First-principles data

According to HSE06, LiLa₂AuO₂Se₂ [P-4m2] (under biaxial strain of +0.8% in the (001) plane) has a computed smallest valence-to-conduction band gap at the same k-point of 2.142 eV.
At the HSE06 level, Ca3Cd2Cu2As4 [P-3m1] (-1.5% biaxial strain in the (11-20) plane) shows a computed smallest valence-to-conduction band gap at the same k-point of 0.983 eV, a strain energy E_s of 3.815 meV per atom and an average in-plane stress (tensile positive) of -1.911 GPa.
According to HSE06+D3(BJ), Sb2S2Te [C2/m] has a computed smallest valence-to-conduction band gap at the same k-point of 1.293 eV.
According to BLYP, MgTiIrGa [F-43m] has a computed smallest valence-to-conduction band gap at the same k-point of 1.135 eV.
At the HSE06 level, NaLiTa₂S₄ [P-3m1] shows a computed smallest valence-to-conduction band gap at the same k-point of 2.057 eV.
As measured, unstrained In2O3 (cubic, Ia-3) has a band gap of 2.8 eV (direct). According to HSE06, c-indium oxide (under biaxial strain of +3% in the (111) plane) has a computed smallest valence-to-conduction band gap at the same k-point of 2.384 eV.
According to DD-r2SCANH+SOC, BaLuO₆I [P312] (under biaxial strain of +2% in the (0001) plane) has a computed smallest valence-to-conduction band gap at the same k-point of 5.763 eV.
At the HSE06+D3(BJ) level, Sn₂ZrSe₆ [R-3] (under biaxial strain of -2.4% in the (0001) plane) shows a computed smallest valence-to-conduction band gap at the same k-point of 1.242 eV, a strain energy E_s of 11.80 meV per atom and an average in-plane stress (tensile positive) of -3.319 GPa.
According to r2SCAN+D3(BJ)-ATM, In₂Ga₂PAs₃ [P3m1] has a computed smallest valence-to-conduction band gap at the same k-point of 0.223 eV.
At the HSE06 level, Ga₃AlP₂Sb₂ [Cmm2] (uniaxial strain ε = +4.5% along [001]) shows a computed smallest valence-to-conduction band gap at the same k-point of 0.824 eV, a strain energy E_s of 12.91 meV per atom and a stress along the uniaxial loading direction (positive for tension) of 3.888 GPa.
At the SCAN0 level, AgCuZnSiSe₄ [I-4] shows a computed smallest valence-to-conduction band gap at the same k-point of 2.374 eV.
At the GW (G0W0 from r2SCAN) level, InScN2 [I-42d] (on the lattice of InGaN2) shows a computed smallest valence-to-conduction band gap at the same k-point of 3.698 eV.
At the HISS level, TiSn3S3Se5 [P3m1] (+1.6% uniaxial strain along [1-100]) (remark: doubtful: the cells may differ in a second way, such as a distortion that only some of them made, so their differences needn't come from the stated change) shows a computed smallest valence-to-conduction band gap at the same k-point of 1.417 eV.
At the PBEsol level, InGa₂Al₃As₄Sb₂ [Cm] (uniaxial strain ε = +3% along [100]) (remark: doubtful: the gap is so narrow that the bands may be crossed or inverted) shows a computed smallest valence-to-conduction band gap at the same k-point of 0.038 eV.
According to HSE06, Mg₃Pb₂HgS₆ [P3m1] (at the lattice parameters of Mg₃Cd₂HgS₆) has a computed smallest valence-to-conduction band gap at the same k-point of 2.030 eV.
According to HSE06, ZnIr₂S₄ [Fd-3m] has a computed smallest valence-to-conduction band gap at the same k-point of 2.164 eV.